Calculated properties

| Crystal | Space group | System | Method | Remark | Result |
|---|---|---|---|---|---|
| AlRh | Pm-3m, No. 221 | vacancy-assisted Ni migration, on the Al sublattice, in a pair with one Al vacancy | DFT (r2SCAN) | not checked against measurements; activation energies built on it missed their lab check | 3D migration barrier 2.60 eV; highest transition-state energy among the impurity hops, referenced to the ground-state impurity–vacancy complex 2.60 eV |
| diffusion of the interstitial C along the coincidence interface of RuAl(110) with Si-terminated 3C-SiC(111) | - | 13:20 supercell match, relative rotation 16.1°, with the strain (0.8% and -1.3%) applied to SiC | RPBE | the same calculation in r2SCAN missed its lab check; an idealized interface | migration barrier along [001] 1.48 eV; migration barrier along [1-10] 1.48 eV; migration barrier along the easiest direction, referenced to bulk -0.07 eV; migration barrier in the easiest direction minus the bulk's, plus the segregation energy -0.17 eV |
| Ti2N | P42/mnm, No. 136 | vacancy-assisted Ca migration, on the Ti sublattice, in a pair with one Ti vacancy | RPBE on r2SCAN geometries | not checked against measurements; activation energies built on it missed their lab check | migration energy along [001] 2.28 eV; upper bound on the migration barrier for three-dimensional diffusion 2.43 eV; highest transition-state energy among the impurity hops, referenced to the ground-state impurity–vacancy complex 0.64 eV |
| diffusion of the pair of substitutional As and a vacancy on Si sites along the Σ19 (331)[1-10] symmetric tilt grain boundary in diamond-cubic Si | - | q = 0 e | DD-PBE0 | not checked against measurements; its electronic state is unsure | migration barrier along [1-10] 1.68 eV; migration barrier along the easiest direction, referenced to bulk 0.58 eV; migration barrier in the easiest direction minus the bulk's, plus the segregation energy -0.40 eV |
| TaN | P-62m, No. 189 | vacancy-assisted Cr migration, on the Ta sublattice, in a pair with one Ta vacancy | optB86b-vdW on r2SCAN geometries | not checked against measurements; activation energies built on it missed their lab check | migration barrier within the (001) plane 4.18 eV; upper bound on the migration barrier for three-dimensional diffusion 4.61 eV; highest transition-state energy among the impurity hops, referenced to the ground-state impurity–vacancy complex 2.05 eV |
| hexagonal La2O3 | P-3m1, No. 164 | interstitial Zr (Zr_{i}) diffusion, path: the lowest for long-range travel within one plane, charge +2 | hybrid DFT (HSE06) | not checked against measurements | activation energy for migration 2.07 eV |
| Ta4N3 | I4/mmm, No. 139 | interstitial Ru (Ru_{i}) diffusion, rock-salt (B1) derivative with ordered vacancies | DFT (r2SCAN) | not checked against measurements; the ideal crystal is unstable in this method; a lower path may be missing | migration barrier within the (001) plane 2.91 eV; 3D migration barrier 3.24 eV; transition-state solution energy of Ru, highest saddle, vs. elemental bulk Ru 8.96 eV |
| diffusion of the pair of substitutional P and a vacancy on Al sites in bulk θ-CuAl2 | - | - | RPBE | not checked against measurements | diffusion barrier 0.81 eV |